Relaxed structures from a DFT study of these cases:
- an O vacancy with added 2 H near the interface of orthorhombic HfO2(100) on amorphous SiO2
- an O vacancy near the interface of orthorhombic HfO2(100) on amorphous SiO2

They can include metastable forms and reference structures, such as a clean host or a free molecule. Learned potentials proposed many of the starting structures, and made any amorphous part.

A periodic cell (H2Hf50O173Si37, charge +2), relaxed in r2SCAN:
262
Lattice="11.2608 0 0 0.0512 11.2991 0 0 0 25.829" pbc="T T T"
O 9.623 7.988 0.002
O 11.148 10.241 0.023
O 6.69 1.088 0.135
O 2.851 6.022 0.173
O 4.914 7.653 0.22
O 9.253 1.917 0.32
O 0.31 6.763 0.335
O 7.215 8.846 0.277
O 4.828 4.133 0.437
O 2.433 10.921 0.388
Hf 2.402 1.844 0.927
Hf 9.06 4.121 0.941
Hf 1.068 4.948 0.908
Hf 3.525 9.285 1.058
Hf 11.234 8.588 1.168
Hf 6.787 10.697 1.238
Hf 5.872 2.789 1.35
Hf 4.602 5.879 1.271
Hf 10.42 0.614 1.422
Hf 8.183 7.387 1.398
O 4.214 1.591 1.792
O 10.853 3.697 1.842
O 8.742 10.697 1.752
O 6.537 6.18 1.876
O 1.832 8.427 1.898
O 7.665 3.327 2.424
O 2.014 3.403 2.431
O 5.32 10.065 2.413
O 0.938 1.097 2.454
O 9.883 7.909 2.549
O 8.848 5.591 2.579
O 6.465 1.023 2.717
O 3.237 5.579 2.678
O 4.139 7.899 2.654
O 10.992 10.193 2.672
O 0.72 6.11 2.962
O 7.469 8.607 3.022
O 3.011 10.678 3.048
O 9.761 1.615 3.125
O 5.288 3.965 3.06
Hf 4.59 0.518 3.589
Hf 0.259 2.843 3.59
Hf 7.015 5.097 3.627
Hf 2.397 7.299 3.593
Hf 9.221 9.667 3.689
Hf 7.914 1.814 3.997
Hf 3.409 4.056 3.999
Hf 10.258 6.282 3.994
Hf 5.616 8.562 3.957
Hf 1.254 10.839 3.969
O 3.466 1.952 4.478
O 10.289 4.218 4.525
O 5.784 6.497 4.492
O 1.243 8.747 4.526
O 8.037 11.053 4.528
O 0.5 1.29 5.032
O 9.514 8.079 5.046
O 5.024 10.324 5.044
O 7.263 3.558 5.059
O 2.719 5.808 5.118
O 1.655 3.538 5.219
O 8.414 5.809 5.204
O 10.649 10.343 5.246
O 6.12 1.306 5.295
O 3.911 8.056 5.278
O 4.63 4.247 5.737
O 0.143 6.506 5.743
O 6.892 8.796 5.713
O 9.109 2.016 5.771
O 2.427 11.035 5.755
Hf 0.052 8.6 6.238
Hf 6.795 10.866 6.244
Hf 2.292 1.794 6.257
Hf 9.062 4.071 6.257
Hf 4.537 6.316 6.252
Hf 10.329 0.633 6.574
Hf 5.83 2.876 6.633
Hf 1.344 5.111 6.627
Hf 8.066 7.393 6.554
Hf 3.624 9.641 6.617
O 6.373 6.212 7.125
O 8.622 10.793 7.139
O 4.099 1.737 7.22
O 10.879 3.951 7.183
O 1.875 8.542 7.189
O 0.826 1.13 7.61
O 9.825 7.934 7.635
O 7.598 3.434 7.71
O 3.125 5.646 7.686
O 5.393 10.211 7.703
O 8.731 5.656 7.821
O 10.992 10.158 7.799
O 6.49 1.161 7.923
O 1.976 3.376 7.919
O 4.232 7.961 7.904
O 0.743 6.25 8.347
O 9.736 1.715 8.439
O 5.234 3.952 8.43
O 7.463 8.517 8.358
O 3.067 10.781 8.4
Hf 9.134 9.723 8.788
Hf 4.724 0.647 8.935
Hf 0.179 2.864 8.916
Hf 6.9 5.214 8.883
Hf 2.463 7.387 8.858
Hf 10.146 6.375 9.141
Hf 1.215 10.795 9.113
Hf 7.886 1.93 9.284
Hf 3.41 4.029 9.312
Hf 5.671 8.681 9.291
O 5.649 6.616 9.703
O 10.303 4.341 9.843
O 1.234 8.732 9.783
O 8.124 11.184 9.883
O 3.515 1.943 9.996
O 0.611 1.205 10.138
O 2.705 5.803 10.236
O 9.518 8.148 10.219
O 10.584 10.378 10.276
O 7.272 3.704 10.38
O 8.37 5.949 10.378
O 5.031 10.438 10.377
O 6.145 1.46 10.562
O 1.593 3.494 10.596
O 3.762 8.191 10.65
O 4.621 4.3 11.044
O 0.036 6.579 11.002
O 6.927 8.923 10.994
O 9.092 2.177 11.128
O 2.232 10.803 11.088
Hf 11.159 8.691 11.294
Hf 4.442 6.379 11.445
Hf 2.185 1.53 11.494
Hf 8.995 4.251 11.48
Hf 6.823 10.965 11.609
Hf 10.031 0.467 11.651
Hf 1.192 5.183 11.775
Hf 8.142 7.499 11.848
Hf 5.915 3.049 12.03
Hf 3.692 9.734 12.129
O 6.354 6.279 12.164
O 10.815 3.923 12.487
H 1.58 8.102 12.509
O 8.537 11.018 12.541
O 0.312 1.428 12.663
O 2.925 5.854 12.764
H 1.078 7.606 12.805
O 9.828 8.13 12.85
O 11.015 10.199 12.832
O 3.577 0.744 12.851
O 8.769 5.755 12.961
O 6.187 1.273 13.06
O 1.913 3.211 13.221
O 7.472 3.755 13.184
O 4.628 7.698 13.161
O 5.372 10.324 13.155
Si 0.287 2.844 13.429
O 4.511 3.275 13.508
Si 6.081 7.136 13.602
O 7.287 8.161 13.581
O 0.771 5.806 13.739
Si 4.934 0.521 13.769
O 2.608 9.568 13.777
Si 10.315 9.227 13.973
Si 7.824 5.086 14.137
Si 2.258 6.031 14.303
Si 3.171 3.41 14.354
O 6.461 5.896 14.617
O 0.329 8.611 14.739
O 11.011 2.711 14.889
Si 1.906 8.841 15.04
O 2.91 4.803 15.111
O 2.547 7.355 15.149
O 9.228 9.608 15.096
O 4.837 0.692 15.377
O 2.853 2.245 15.426
O 8.733 4.936 15.449
O 0.388 0.308 15.927
Si 11.016 1.76 16.207
Si 4.115 1.815 16.356
O 9.517 7.33 16.363
O 4.996 3.186 16.486
O 1.932 9.589 16.476
O 9.464 1.547 16.59
Si 9.257 8.921 16.596
Si 9.419 5.751 16.691
O 10.815 5 17.034
Si 0.677 10.449 17.063
O 7.447 3.098 17.218
O 0.549 2.598 17.334
O 10.564 9.593 17.31
O 7.856 9.153 17.417
Si 6.003 3.624 17.691
O 3.695 1.366 17.849
Si 8.623 2.188 17.817
Si 11.044 3.798 18.118
O 6.079 5.195 18.097
O 8.618 5.576 18.062
O 1.066 11.194 18.442
O 7.948 1.004 18.669
O 9.662 3.114 18.659
Si 7.113 8.92 18.883
O 5.54 2.787 18.989
Si 7.329 5.819 18.972
O 5.492 9.06 19.152
Si 4.264 1.855 19.317
O 0.666 4.297 19.341
O 7.339 7.386 19.283
O 1.263 6.883 19.664
O 10.05 0.027 19.808
Si 8.464 0.118 19.919
O 7.834 9.956 19.893
Si 0.377 10.919 19.89
O 4.76 0.557 20.11
O 0.506 9.339 20.095
O 3.076 8.725 20.342
O 3.286 2.657 20.35
O 7.461 5.054 20.38
Si 1.159 5.421 20.359
Si 1.546 8.216 20.55
Si 4.686 8.775 20.559
O 2.631 5.098 20.908
O 1 0.448 21.087
O 5.085 4.342 21.165
O 8.109 0.894 21.269
O 5.17 7.417 21.308
Si 3.572 3.9 21.393
O 0.174 5.506 21.647
Si 4.717 0.175 21.688
Si 6.584 4.609 21.66
O 5.056 9.898 21.671
O 1.119 7.906 22.089
O 7.239 3.256 22.228
O 3.288 0.465 22.33
Si 7.291 1.662 22.395
Si 1.709 0.666 22.508
O 5.809 1.031 22.512
O 6.481 5.758 22.805
Si 0.449 6.604 22.809
Si 5.446 7.007 22.854
O 3.394 3.669 22.998
O 1.402 2.138 23.116
O 4.065 6.685 23.628
O 1.256 10.891 23.633
O 10.347 6.775 23.657
O 6.155 8.206 23.72
O 8.119 1.418 23.773
O 1.586 6.175 23.866
Si 2.522 2.847 24.089
Si 2.8 6.942 24.633
O 3.318 1.74 24.944
O 2.618 8.471 25.147
Si 10.123 6.439 25.237
Si 5.852 8.678 25.213
Si 1.14 11.076 25.215
Si 7.896 1.931 25.254
O 1.871 3.576 25.455
O 10.614 4.779 25.486
O 7.396 3.429 25.62
O 5.179 10.103 25.608
O 0.58 1.243 25.752
O 8.58 5.894 25.802

A periodic cell (H2Hf50O173Si37, charge +3, net moment 1 μB), relaxed in r2SCAN:
262
Lattice="11.2608 0 0 0.0512 11.2991 0 0 0 25.829" pbc="T T T"
O 11.136 10.239 0.031
O 6.7 1.104 0.144
O 2.806 6.014 0.052
O 4.689 7.795 0.213
O 9.257 1.926 0.316
O 0.313 6.753 0.297
O 7.124 8.827 0.295
O 2.432 10.862 0.355
O 4.826 4.199 0.452
Hf 2.41 1.852 0.948
Hf 9.049 4.128 0.946
Hf 1.039 4.938 0.936
Hf 4.568 5.976 1.218
Hf 11.258 8.574 1.161
Hf 5.861 2.827 1.345
Hf 3.628 9.513 1.348
Hf 6.82 10.731 1.252
Hf 10.429 0.622 1.424
Hf 8.177 7.402 1.386
O 8.759 10.697 1.738
O 4.228 1.588 1.809
O 1.926 8.425 1.761
O 10.846 3.701 1.855
O 6.495 6.225 1.85
O 7.666 3.341 2.421
O 2.01 3.409 2.444
O 0.961 1.093 2.462
O 9.894 7.918 2.535
O 5.365 10.101 2.475
O 3.223 5.593 2.603
O 8.825 5.615 2.571
O 6.49 1.044 2.722
O 4.169 7.926 2.722
O 11.014 10.194 2.664
O 0.719 6.145 2.922
O 7.493 8.618 3.029
O 3.049 10.688 3.043
O 9.774 1.615 3.125
O 5.297 3.95 3.078
Hf 0.265 2.852 3.609
Hf 7.013 5.108 3.624
Hf 2.405 7.3 3.593
Hf 4.664 0.579 3.66
Hf 9.242 9.673 3.692
Hf 7.938 1.837 4.008
Hf 3.422 4.076 3.982
Hf 10.254 6.3 3.989
Hf 5.665 8.563 4.015
Hf 1.248 10.865 3.987
O 3.477 1.976 4.479
O 10.304 4.237 4.517
O 5.808 6.506 4.497
O 1.256 8.762 4.466
O 8.061 11.066 4.537
O 0.507 1.304 5.033
O 9.534 8.094 5.04
O 7.276 3.579 5.057
O 2.744 5.82 5.071
O 5.046 10.341 5.066
O 1.67 3.55 5.215
O 8.437 5.824 5.199
O 10.684 10.357 5.242
O 6.128 1.318 5.29
O 3.937 8.064 5.289
O 4.637 4.253 5.729
O 0.177 6.526 5.707
O 6.921 8.811 5.736
O 2.45 11.049 5.734
O 9.12 2.032 5.77
Hf 0.074 8.609 6.234
Hf 2.302 1.81 6.269
Hf 9.073 4.092 6.268
Hf 4.56 6.325 6.264
Hf 6.83 10.882 6.275
Hf 10.327 0.644 6.594
Hf 5.838 2.897 6.645
Hf 1.35 5.12 6.616
Hf 8.101 7.4 6.575
Hf 3.646 9.651 6.618
O 6.407 6.211 7.109
O 1.902 8.541 7.133
O 4.114 1.74 7.224
O 10.896 3.962 7.172
O 8.642 10.799 7.171
O 0.833 1.139 7.591
O 9.871 7.943 7.629
O 7.615 3.443 7.706
O 3.13 5.645 7.651
O 5.423 10.21 7.72
O 8.771 5.673 7.827
O 10.998 10.176 7.802
O 6.508 1.165 7.931
O 1.986 3.378 7.916
O 4.257 7.952 7.866
O 0.758 6.248 8.327
O 9.749 1.745 8.439
O 5.248 3.963 8.415
O 7.511 8.509 8.362
O 3.08 10.788 8.389
Hf 2.476 7.389 8.829
Hf 9.185 9.709 8.843
Hf 4.734 0.645 8.944
Hf 0.185 2.893 8.926
Hf 6.94 5.215 8.88
Hf 1.219 10.81 9.1
Hf 10.185 6.418 9.173
Hf 7.905 1.931 9.307
Hf 3.423 4.024 9.304
Hf 5.692 8.669 9.27
O 5.678 6.602 9.662
O 1.238 8.748 9.682
O 10.336 4.377 9.871
O 8.216 11.208 9.946
O 3.539 1.946 10.006
O 0.639 1.23 10.1
O 2.73 5.8 10.203
O 9.601 8.16 10.236
O 10.659 10.365 10.332
O 7.281 3.706 10.376
O 8.393 5.969 10.379
O 4.977 10.415 10.396
O 3.824 8.164 10.521
O 6.164 1.43 10.566
O 1.612 3.511 10.607
O 6.959 8.952 10.944
O 4.648 4.301 11.025
O 0.123 6.641 11.014
O 9.106 2.204 11.143
O 2.206 10.799 11.096
Hf 4.458 6.364 11.394
Hf 0.118 8.719 11.387
Hf 2.164 1.569 11.485
Hf 8.995 4.273 11.492
Hf 6.783 10.944 11.644
Hf 9.976 0.444 11.66
Hf 1.21 5.22 11.8
Hf 8.203 7.547 11.822
Hf 5.9 3.042 12.044
Hf 3.6 9.612 12.009
O 6.36 6.368 12.12
H 1.93 8.441 12.218
O 10.805 3.973 12.517
O 0.296 1.464 12.603
O 8.491 11.036 12.589
O 2.979 5.84 12.747
O 9.877 8.176 12.83
O 3.442 0.805 12.94
O 11.032 10.27 12.914
O 8.747 5.803 12.964
O 6.1 1.257 13.067
O 4.593 7.778 13.071
O 5.24 10.324 13.102
O 1.889 3.241 13.242
O 7.425 3.81 13.176
Si 0.267 2.853 13.416
O 4.494 3.315 13.498
Si 6.067 7.243 13.532
O 7.277 8.265 13.516
O 0.806 5.863 13.729
Si 4.836 0.503 13.761
Si 10.313 9.247 13.987
Si 7.764 5.154 14.12
O 2.629 9.86 14.136
H 2.326 10.778 14.222
Si 2.296 6.079 14.26
Si 3.16 3.451 14.36
O 6.416 6.008 14.567
O 0.329 8.6 14.745
O 10.972 2.616 14.858
O 2.92 4.856 15.108
O 2.636 7.428 15.069
O 9.22 9.611 15.106
Si 1.848 8.814 15.196
O 4.767 0.661 15.377
O 2.847 2.291 15.442
O 8.635 4.967 15.451
O 0.431 0.236 15.971
Si 11.027 1.698 16.193
Si 4.107 1.82 16.356
O 9.48 7.332 16.361
O 5.033 3.16 16.467
O 9.488 1.465 16.611
Si 9.188 8.916 16.599
Si 9.384 5.748 16.676
O 1.818 9.447 16.674
O 10.781 4.969 16.944
O 7.48 3.066 17.217
Si 0.592 10.407 17.169
O 0.568 2.579 17.276
O 7.771 9.15 17.382
O 10.456 9.598 17.375
Si 6.034 3.602 17.674
Si 8.65 2.152 17.818
O 3.687 1.389 17.857
Si 11.057 3.787 18.04
O 6.107 5.179 18.049
O 8.65 5.577 18.087
O 0.975 11.176 18.527
O 9.702 3.091 18.631
O 7.959 0.986 18.678
Si 7.054 8.916 18.856
O 5.548 2.803 18.989
Si 7.327 5.814 18.951
O 5.438 9.076 19.133
O 0.725 4.327 19.212
O 7.284 7.381 19.246
Si 4.266 1.88 19.32
O 1.29 6.912 19.648
Si 8.405 0.094 19.945
O 7.778 9.935 19.878
O 10.041 11.275 19.934
Si 0.32 10.907 19.99
O 4.757 0.586 20.125
Si 1.125 5.428 20.286
O 0.491 9.339 20.257
O 3.293 2.684 20.356
O 7.442 5.056 20.364
O 3.063 8.754 20.398
Si 1.556 8.199 20.604
Si 4.677 8.811 20.561
O 2.536 5.079 20.97
O 0.952 0.506 21.126
O 5.041 4.434 21.17
O 7.995 0.882 21.27
O 5.182 7.452 21.292
Si 3.549 3.921 21.408
O 11.28 5.507 21.482
Si 6.561 4.638 21.645
Si 4.698 0.2 21.701
O 5.065 9.927 21.674
O 1.181 7.766 22.14
O 7.18 3.274 22.224
O 3.257 0.454 22.332
Si 7.234 1.682 22.408
Si 1.688 0.683 22.533
O 5.75 1.065 22.567
Si 0.379 6.462 22.734
O 6.511 5.801 22.79
Si 5.44 7.014 22.824
O 3.421 3.644 23.015
O 1.399 2.146 23.166
O 4.034 6.571 23.51
O 10.335 6.72 23.64
O 1.242 10.885 23.642
O 1.515 5.804 23.697
O 8.101 1.449 23.765
O 6.018 8.227 23.76
Si 2.539 2.845 24.115
Si 2.697 6.654 24.396
O 2.262 8.222 24.778
O 3.336 1.738 24.973
Si 10.113 6.432 25.231
Si 5.739 8.738 25.247
Si 1.125 11.072 25.221
Si 7.898 1.949 25.252
O 1.891 3.565 25.498
O 10.602 4.768 25.501
O 7.389 3.444 25.624
O 5.144 10.19 25.689
O 0.594 1.24 25.77
O 8.573 5.9 25.8
O 9.625 7.993 25.82

A periodic cell (H2Hf50O173Si37, charge +4), relaxed in r2SCAN:
262
Lattice="11.2608 0 0 0.0512 11.2991 0 0 0 25.829" pbc="T T T"
O 9.668 7.949 0.002
O 11.165 10.218 0.047
O 6.702 1.086 0.141
O 2.871 5.996 0.089
O 4.924 7.654 0.229
O 9.264 1.918 0.318
O 0.362 6.762 0.325
O 7.244 8.841 0.269
O 2.473 10.932 0.338
O 4.846 4.168 0.406
Hf 2.367 1.831 0.989
Hf 9.068 4.094 0.974
Hf 1.111 4.978 1.054
Hf 11.264 8.578 1.201
Hf 3.593 9.349 1.154
Hf 6.807 10.697 1.242
Hf 5.865 2.791 1.334
Hf 4.619 5.896 1.292
Hf 10.411 0.604 1.432
Hf 8.188 7.371 1.402
O 4.206 1.595 1.788
O 8.75 10.695 1.75
O 10.872 3.69 1.86
O 6.558 6.172 1.858
O 1.88 8.425 1.863
O 7.649 3.314 2.423
O 5.324 10.044 2.407
O 0.938 1.07 2.455
O 2.004 3.357 2.457
O 9.883 7.896 2.544
O 3.115 5.547 2.567
O 8.851 5.576 2.578
O 6.451 1.019 2.715
O 4.162 7.849 2.662
O 10.994 10.178 2.676
O 0.695 6.122 2.94
O 5.262 4.031 3.003
O 7.479 8.597 3.009
O 3.02 10.651 2.992
O 9.758 1.609 3.121
Hf 4.606 0.513 3.614
Hf 0.238 2.821 3.634
Hf 7.028 5.086 3.639
Hf 2.417 7.289 3.619
Hf 9.229 9.653 3.705
Hf 7.91 1.8 4.015
Hf 3.409 4.049 3.987
Hf 10.243 6.28 4.017
Hf 5.641 8.544 3.979
Hf 1.256 10.824 3.98
O 3.48 1.953 4.462
O 10.294 4.215 4.527
O 5.792 6.484 4.473
O 1.241 8.736 4.483
O 8.043 11.04 4.528
O 0.502 1.267 5.028
O 7.257 3.546 5.048
O 9.517 8.068 5.046
O 5.034 10.308 5.036
O 2.741 5.784 5.067
O 1.66 3.52 5.214
O 8.423 5.797 5.203
O 10.666 10.329 5.247
O 6.125 1.285 5.297
O 3.909 8.037 5.251
O 4.638 4.226 5.71
O 0.172 6.504 5.717
O 6.899 8.779 5.712
O 2.457 11.027 5.715
O 9.113 2.007 5.761
Hf 0.057 8.589 6.248
Hf 2.294 1.782 6.267
Hf 9.06 4.061 6.279
Hf 4.553 6.3 6.255
Hf 6.813 10.851 6.271
Hf 10.316 0.619 6.596
Hf 5.826 2.862 6.646
Hf 1.341 5.092 6.624
Hf 8.08 7.382 6.579
Hf 3.636 9.625 6.612
O 6.394 6.184 7.1
O 1.895 8.522 7.128
O 4.102 1.717 7.218
O 10.884 3.939 7.172
O 8.629 10.772 7.16
O 0.828 1.114 7.59
O 3.124 5.623 7.643
O 9.854 7.92 7.63
O 7.603 3.414 7.702
O 5.405 10.186 7.706
O 8.755 5.649 7.825
O 4.252 7.926 7.847
O 10.986 10.155 7.806
O 6.492 1.139 7.936
O 1.975 3.357 7.914
O 0.753 6.228 8.325
O 9.737 1.719 8.434
O 5.236 3.939 8.41
O 7.493 8.494 8.353
O 3.068 10.762 8.378
Hf 2.469 7.368 8.826
Hf 9.171 9.693 8.844
Hf 4.721 0.621 8.946
Hf 0.174 2.869 8.93
Hf 6.926 5.187 8.879
Hf 1.21 10.792 9.104
Hf 10.175 6.394 9.168
Hf 7.892 1.905 9.311
Hf 3.414 3.999 9.305
Hf 5.676 8.648 9.268
O 5.672 6.582 9.658
O 1.233 8.73 9.678
O 10.32 4.354 9.858
O 8.19 11.183 9.934
O 3.522 1.924 9.996
O 0.619 1.21 10.111
O 2.725 5.78 10.199
O 9.588 8.139 10.228
O 10.646 10.345 10.332
O 7.273 3.685 10.377
O 8.384 5.947 10.375
O 4.971 10.392 10.389
O 3.818 8.143 10.513
O 6.151 1.413 10.574
O 1.603 3.494 10.601
O 6.95 8.928 10.945
O 4.64 4.278 11.025
O 0.111 6.621 11.007
O 9.101 2.183 11.139
O 2.202 10.786 11.093
Hf 4.452 6.341 11.391
Hf 0.107 8.698 11.382
Hf 2.157 1.558 11.488
Hf 8.99 4.252 11.489
Hf 6.775 10.931 11.648
Hf 9.987 0.433 11.665
Hf 1.209 5.21 11.798
Hf 8.202 7.522 11.806
Hf 3.589 9.591 12.006
Hf 5.898 3.028 12.059
O 6.354 6.346 12.122
H 1.921 8.42 12.21
O 10.806 3.966 12.497
O 0.295 1.457 12.622
O 8.49 11.021 12.577
O 2.972 5.839 12.748
O 9.864 8.165 12.822
O 3.439 0.811 12.938
O 11.031 10.253 12.907
O 8.749 5.793 12.958
O 6.098 1.242 13.077
O 4.589 7.763 13.069
O 5.225 10.314 13.097
O 1.893 3.243 13.233
O 7.431 3.8 13.184
Si 0.271 2.86 13.413
O 4.499 3.318 13.51
Si 6.059 7.225 13.528
O 7.261 8.265 13.503
O 0.798 5.859 13.724
Si 4.826 0.492 13.765
Si 10.302 9.237 13.979
Si 7.779 5.145 14.124
O 2.61 9.854 14.12
H 2.308 10.774 14.204
Si 2.285 6.08 14.262
Si 3.158 3.452 14.362
O 6.436 6.01 14.574
O 0.311 8.595 14.751
O 10.972 2.674 14.859
O 2.914 4.858 15.107
O 2.619 7.432 15.073
O 9.198 9.599 15.088
Si 1.832 8.819 15.195
O 4.747 0.644 15.38
O 2.838 2.29 15.441
O 8.658 4.975 15.453
O 0.427 0.277 15.917
Si 11.034 1.739 16.181
Si 4.089 1.804 16.36
O 9.485 7.347 16.389
O 5.025 3.136 16.482
O 9.497 1.495 16.599
Si 9.185 8.934 16.593
Si 9.391 5.76 16.686
O 1.799 9.484 16.662
O 10.79 5.001 16.986
Si 0.576 10.463 17.129
O 7.472 3.055 17.242
O 0.573 2.612 17.274
O 7.766 9.154 17.379
O 10.439 9.658 17.351
Si 6.019 3.571 17.694
Si 8.662 2.152 17.822
O 3.663 1.37 17.861
Si 11.062 3.802 18.066
O 6.08 5.149 18.077
O 8.624 5.576 18.08
O 0.882 0.001 18.459
O 9.703 3.099 18.64
O 8.006 0.959 18.673
Si 7.071 8.922 18.859
O 5.535 2.758 19.003
Si 7.304 5.801 18.953
O 7.265 7.373 19.228
O 5.467 9.114 19.159
Si 4.233 1.86 19.327
O 0.707 4.32 19.268
O 1.275 6.913 19.62
O 7.848 9.908 19.876
Si 0.356 10.95 19.934
O 10.028 0.017 20.022
Si 8.441 0.084 19.954
O 0.544 9.368 20.039
O 4.69 0.567 20.157
Si 1.172 5.442 20.293
O 3.263 2.683 20.356
O 7.444 5.063 20.375
O 3.086 8.735 20.384
Si 1.552 8.232 20.521
Si 4.693 8.818 20.574
O 2.642 5.145 20.873
O 1.065 0.455 21.096
O 5.079 4.339 21.211
O 7.976 0.859 21.265
O 5.221 7.455 21.292
Si 3.55 3.932 21.381
O 0.171 5.509 21.576
Si 4.701 0.203 21.736
Si 6.59 4.611 21.663
O 5.054 9.926 21.71
O 1.075 7.926 22.052
O 7.256 3.27 22.241
O 3.293 0.485 22.443
Si 7.257 1.675 22.412
Si 1.706 0.653 22.542
O 5.76 1.091 22.571
Si 0.438 6.597 22.743
O 6.513 5.776 22.799
Si 5.494 7.033 22.829
O 3.304 3.723 22.987
O 1.372 2.106 23.191
O 4.091 6.706 23.573
O 10.356 6.731 23.633
O 1.234 10.858 23.639
O 6.176 8.218 23.726
O 8.119 1.419 23.771
O 1.599 6.17 23.781
Si 2.48 2.894 24.094
Si 2.813 6.912 24.547
O 3.373 1.862 24.985
Si 10.165 6.41 25.21
O 2.619 8.412 25.16
Si 5.866 8.673 25.221
Si 1.135 11.06 25.218
Si 7.904 1.932 25.251
O 1.837 3.583 25.492
O 10.666 4.779 25.535
O 7.4 3.427 25.631
O 5.189 10.098 25.627
O 0.59 1.23 25.757
O 8.63 5.864 25.799
